Simulation summary

amorphous InGaZnO4 with a low mass density of 4.75 g cm⁻³, Ga atom (bonded to 4 O; 3.05 Å from the defect) at interstitial H (charge +1; as a hydroxyl; nearest metals In at 2.6 Å, In at 2.6 Å, In at 3.0 Å, Ga at 3.0 Å and Zn at 3.3 Å) by r2SCAN (remark: such values missed their lab check; a learned potential made the glass) => quadrupole coupling C_Q of ⁷¹Ga 16.8 MHz, field-gradient asymmetry η 0.57
amorphous In-Ga-Zn oxide (In:Ga:Zn = 1:3:2), Ga atom (bonded to 4 O; 3.47 Å from the defect) at an O vacancy (charge 0; the missing O was bonded to 3 Ga; nearest metals Ga at 1.4 Å, Ga at 1.7 Å, Ga at 2.1 Å, Ga at 3.5 Å and Ga at 3.5 Å) by LAK on r2SCAN geometries (remark: such values missed their lab check; a learned potential made the glass) => quadrupole coupling C_Q of ⁷¹Ga -7.6 MHz
amorphous GaZnO_x (Ga/Zn = 5/1), Ga atom (bonded to 5 O at 1.83 to 2.18 Å), defect-free, melt-quenched sample 1 by LAK on r2SCAN geometries (remark: such values missed their lab check; a learned potential made the glass) => quadrupole coupling C_Q of ⁷¹Ga 23.3 MHz
amorphous InGaO_x (In/Ga = 1/5), Ga atom (bonded to 4 O; 3.86 Å from the defect) at an O vacancy holding one H (charge -1; as H on metal; the missing O was bonded to 3 Ga; nearest metals Ga at 1.6 Å, In at 1.8 Å, Ga at 2.1 Å, Ga at 3.1 Å and Ga at 3.4 Å) by HSE06 on r2SCAN geometries (remark: such values missed their lab check; a learned potential made the glass; metals trap two of the electrons, and in HSE06 such forms are almost never as stable as charge +1) => quadrupole coupling C_Q of ⁷¹Ga 7.3 MHz
amorphous GaZnO_x (Ga/Zn = 1/2), Ga atom (bonded to 4 O; 3.45 Å from the defect) at interstitial H (charge -1; as H on metal; nearest metals Ga at 1.5 Å, Zn at 2.2 Å, Zn at 2.3 Å, Zn at 2.9 Å and Zn at 3.4 Å) by LAK on r2SCAN geometries (remark: such values missed their lab check; a learned potential made the glass; usually not the lowest form at this charge) => quadrupole coupling C_Q of ⁷¹Ga 23.7 MHz
amorphous Ga2O3, Ga atom (bonded to 5 O; to 4 O without the defect; 3.92 Å from the defect) at interstitial H (charge -1; as H on metal; nearest metals Ga at 1.6 Å, Ga at 1.9 Å, Ga at 2.8 Å, Ga at 2.9 Å and Ga at 2.9 Å) by r2SCAN (remark: such values missed their lab check; a learned potential made the glass; usually not the lowest form at this charge) => quadrupole coupling C_Q of ⁷¹Ga -10.5 MHz, field-gradient asymmetry η 0.77
amorphous multicomponent oxide with In, Ga and Zn cations in a mole ratio of 3:1:2, Ga atom (bonded to 5 O; to 4 O without the defect; 3.33 Å from the defect) at an O vacancy holding one H (charge +1; as H on metal; the missing O was bonded to 4 In; nearest metals In at 2.0 Å, In at 2.3 Å, In at 2.4 Å, In at 2.4 Å and In at 3.4 Å) by HSE06 on r2SCAN geometries (remark: such values missed their lab check; a learned potential made the glass; the structure isn't a minimum in HSE06; includes a lasting rearrangement of the glass; the sign means little, as η is near 1) => quadrupole coupling C_Q of ⁷¹Ga -23.3 MHz
amorphous multicomponent oxide with In, Ga and Zn cations in a mole ratio of 2:2:1, Ga atom (bonded to 4 O; 3.74 Å from the defect) at interstitial H (charge -1; as a hydroxyl; nearest metals In at 2.5 Å, Zn at 2.5 Å, In at 2.9 Å, Zn at 3.0 Å and In at 3.2 Å) by r2SCAN (remark: such values missed their lab check; a learned potential made the glass; metals trap two of the electrons, and in HSE06 such forms are almost never as stable as charge +1; includes a lasting rearrangement of the glass; the sign means little, as η is near 1) => quadrupole coupling C_Q of ⁷¹Ga 16.9 MHz, field-gradient asymmetry η 0.95
amorphous InGaO_x (In/Ga = 1/2), Ga atom (bonded to 4 O; to 5 O without the defect; 1.75 Å from the defect) at an O vacancy (charge 0; the missing O was bonded to 2 In and 2 Ga; nearest metals Ga at 1.8 Å, In at 1.8 Å, Ga at 2.2 Å, In at 2.8 Å and Ga at 3.5 Å) by HSE06 on r2SCAN geometries (remark: such values missed their lab check; a learned potential made the glass; includes a lasting rearrangement of the glass) => quadrupole coupling C_Q of ⁷¹Ga -15.9 MHz
amorphous multicomponent oxide with In, Ga and Zn cations in a mole ratio of 5:1:6, Ga atom (bonded to 4 O; 2.68 Å from the defect) at interstitial H (charge -1; as a hydroxyl; nearest metals Zn at 2.5 Å, In at 2.6 Å, In at 2.6 Å, Ga at 2.7 Å and Zn at 2.9 Å) by LAK on r2SCAN geometries (remark: such values missed their lab check; a learned potential made the glass; it may ionize in a larger cell; metals trap two of the electrons, and in HSE06 such forms are almost never as stable as charge +1) => quadrupole coupling C_Q of ⁷¹Ga 16.7 MHz
amorphous multicomponent oxide with In, Ga and Zn cations in a mole ratio of 2:1:1, Ga atom (bonded to 4 O; 2.31 Å from the defect) at an O vacancy (charge +2; the missing O was bonded to 1 In and 2 Ga; nearest metals Ga at 2.3 Å, In at 2.5 Å, Ga at 2.6 Å, In at 3.1 Å and In at 3.6 Å) by LAK on r2SCAN geometries (remark: such values missed their lab check; a learned potential made the glass) => quadrupole coupling C_Q of ⁷¹Ga 22.7 MHz
amorphous GaZnO_x (Ga/Zn = 2/1), Ga atom (with a share of the trapped electrons; neighbours O at 1.88, 1.90 and 1.95 Å; nearest metal Ga at 2.40 Å; 2.98 Å from the defect) at an O vacancy holding one H (charge -1; as H on metal; the missing O was bonded to 3 Ga; nearest metals Ga at 1.9 Å, Ga at 1.9 Å, Ga at 2.3 Å, Zn at 3.2 Å and Ga at 3.3 Å) by r2SCAN (remark: such values missed their lab check; a learned potential made the glass; metals trap two of the electrons, and in HSE06 such forms are almost never as stable as charge +1) => quadrupole coupling C_Q of ⁷¹Ga 21.7 MHz, field-gradient asymmetry η 0.49